Computed values

Q: What does rev-vdW-DF2 give for AlGa5N5As (P3m1) (at 6 GPa)?
A: The density of states within about 0.4 eV of the Fermi energy is 0.147 states/eV per atom.